tetragonal PtCa2H4 in I4/mmm, tetragonal
functional: PBEsol
minimum optical phonon frequency ω_min at the Γ point (imaginary modes negative): 125.8 cm^-1

chalcopyrite InAgS2 in I-42d, tetragonal
functional: r2SCAN
minimum optical phonon frequency ω_min at the Γ point (imaginary modes negative): 31.74 cm^-1

trigonal Os2SrO6 in P-31m, trigonal, +1.5% biaxial strain parallel to (0001), zero out-of-plane strain
functional: LDA
minimum optical phonon frequency ω_min at the Γ point (imaginary modes negative): 104.5 cm^-1

tetragonal Li2Ca2SeTeF2 in P4mm, tetragonal
functional: SevenNet-0 (machine-learned potential)
minimum optical phonon frequency ω_min at the Γ point (imaginary modes negative): 67.53 cm^-1